(110) zinc-blende CdS surface, 18.6 Å thin film | WC (remark: doubtful: it includes the strain energy of another functional's geometry) | surface energy 0.5 J/m2
(110) c-BN surface, 8.9 Å thin film | PET-OMAD-S (machine-learned potential) | surface energy 3.1 J/m2
(010) orthorhombic KCNS surface (space group Pbcm), 13.1 Å thin film | r²SCAN+rVV10 | surface energy 0.3 J/m2
(001) monoclinic PtCu2Al2 surface (space group C2/m), 13.4 Å thin film | r²SCAN | surface energy 1.6 J/m2